Calculated properties

Cu1 Hf1 Zn1 in P-6m2, neutral antisite copper on the hafnium sublattice, 36-atom cell by r2SCAN meta-GGA -> density of states within about 0.4 eV of the Fermi level 0.643 states/eV per atom
Cr1 Ru3(100) surface in Imm2, 5.3 Å film by HISS (remark: doubtful: it includes the strain energy of another functional's geometry) -> surface energy 3.3 J/m²
Al1 B1 N1 P1(11-20) surface in P3m1, 7.9 Å film by WC (remark: doubtful: it includes the strain energy of another functional's geometry) -> surface energy 1.4 J/m²
As2 Ge1 Ni5, (001) film, about 11 Å thick (on the ordered crystal's own axes), with Bi for the outermost As by HSE12s+SOC -> theoretical band gap 0.0 eV
Br2 Ca1 Cl1 Na1(100) surface in Cmcm, 6.2 Å film by PET-OMat-S (machine-learned potential) -> surface energy 0.3 J/m²
Be1 Hg2 Te3(100) surface in Cmc21, 13.1 Å film by DFT (PBEsol) -> electron affinity 3.9 eV
Ir1 La1 Sn3 in I4mm by r2SCAN meta-GGA -> theoretical band gap 0.0 eV
CaLa2Pd3 in P4/mmm by r2SCAN meta-GGA -> lattice constant a 3.606 Å, lattice constant c 10.97 Å
RbY2TlS4 in P-6m2, (11-20) surface, 10.0 Å film by GAM -> electron affinity 2.0 eV
Mn5 Nb4 V1 in P4/mmm by r2SCAN meta-GGA -> lattice constant a 3.015 Å, lattice constant c 15.08 Å, density 8.447 g/cm³, mean distance to the nearest neighbour 2.603 Å, shortest distance between two atoms 2.548 Å
As1 S1 Si1 in P-1 by HSE06+D3 -> mean electron mass 0.52 electron masses
BaLa2Se3 in P-3m1, (10-10) surface, 11.3 Å film by HSE12 -> work function 3.4 eV
Bi2 Hf3 P2 Zr1(11-20) surface in P3m1, 5.7 Å film by r2SCAN meta-GGA -> density of states within about 0.2 eV of the Fermi level 0.202 states/eV per atom
Pd1 Rh2(100) surface in I4/mmm, 6.7 Å film by r2SCAN+SOC -> work function 4.6 eV
Ga6 Rh1 Sr1 in P4/mmm, neutral gallium-site vacancy (5-fold site), 32-atom cell, from the pure elements by r2SCAN+SOC -> defect formation energy 1.3 eV
C3 Cr1 Ta2 in P-3m1, neutral antisite chromium on the tantalum sublattice (site 1 of 3), 48-atom cell by r2SCAN+rVV10 -> density of states within about 0.4 eV of the Fermi level 0.307 states/eV per atom, spin polarisation near the Fermi level 23.39 %, net spin moment of the cell 21.39 μB, largest spin moment on one atom 2.394 μB
Fe1 Mn1 Ni3 Pt1(110) surface in P4mm, 5.6 Å film by HSE06 hybrid DFT -> work function 4.4 eV
KTcCl3 in Cc by r2SCAN50 -> theoretical widest gap near the Fermi level 6.710 eV, theoretical gap between filled and empty levels 6.710 eV
Ca1 Co1 Ga4(001) surface in Pmma, 6.8 Å film by r2SCAN meta-GGA -> mean distance to the nearest neighbour 2.537 Å, distance between the film's outermost nuclei 5.227 Å, shortest distance between two atoms 2.308 Å
Au1 Pd5 Sr8 in I-4, calcium atom occupying a strontium lattice site (next to 1 Au and 2 Pd), 1 in 16 by r2SCAN meta-GGA -> density of states within about 0.4 eV of the Fermi level 0.464 states/eV per atom
delafossite CuAlO2 in R-3m, antimony atom occupying a copper lattice site, 1 in 13 by DFT (PBEsol) -> theoretical widest gap near the Fermi level 0.813 eV, theoretical gap between filled and empty levels 0.103 eV
Al1 O6 Sr2 Ti1 in Fm-3m, neutral oxygen-site vacancy, 40-atom cell by AM05 -> density of states within about 0.4 eV of the Fermi level 0.333 states/eV per atom
P2 Pd1 Si3 in P1 by HSE06 hybrid DFT -> theoretical widest gap near the Fermi level 0.364 eV, theoretical gap between filled and empty levels 0.364 eV
Mn3CoIr2Si6 in C2/m by r2SCAN meta-GGA -> volume 11 Å³ per atom